DFT results

Ta(CH3)3Cl2_ad on N-term. ε-TaN(10-11) was studied in rev-vdW-DF2 (remark: this method missed its lab check on binding energies; some starts fell apart, so it may be short-lived), where its harmonic Gibbs free energy of adsorption at 10 Pa and 200 °C equals -1.84 eV, its harmonic Gibbs free energy of adsorption at 10 Pa and 300 °C equals -1.51 eV and its harmonic Gibbs free energy of adsorption at 10 Pa and 400 °C equals -1.18 eV.

the elementary step PF3* → PF2* + F* on Si-terminated MoSi2(10-11) (hexagonal phase) was studied in harmonic transition-state theory on r2SCAN+rVV10//rev-vdW-DF2 (remark: the same calculation in rev-vdW-DF2 missed its lab check on barriers), where its lg(k_fwd/s⁻¹) at 200 °C equals 7.7, its lg(k_fwd/s⁻¹) at 300 °C equals 8.5, its lg(k_fwd/s⁻¹) at 400 °C equals 9.1 and its log10 of the reactive sticking probability at 300 °C equals 0.0.

A Gd atom occupying an Al lattice site in α-aluminum(III) oxide (R-3c, rhombohedral) was studied in DD-RSH-CAM, where its lowest stable charge state equals -2 e.

C on N's site in wurtzite AlN (P63mc) (charge 0, spin 1/2, about Cs symmetry, nucleus: Al with 3 N at 1.87 to 1.89 Å and 1 C at 2.03 Å, 2.03 Å from the atom with the most spin) was studied in DD-PBE0 on HSE06 geometries (remark: the isotropic part lacks core polarization), where its ²⁷Al isotropic hyperfine coupling constant equals 52.7 MHz and its axial hyperfine coupling constant b of ²⁷Al with A∥ = a + 2b equals 17.6 MHz.